Calculated properties

formula, symmetry, system, theory, remark, result
ScHBrI, P3m1, -, rev-vdW-DF2, -, formation energy -1.4 eV per atom
KHCl2, No. 166, on the lattice of KHBr2, HSE06 hybrid DFT, -, calculated band gap 6.2 eV
VMn3Te8, No. 166, -, r2SCAN+rVV10, -, cell volume per atom 27 Å³ per atom
Pd5Ni7, No. 65, on the lattice of Co5Ni7, HSE06 hybrid DFT, doubtful: the cell isn't fully relaxed, magnetization M 0.7 μB per atom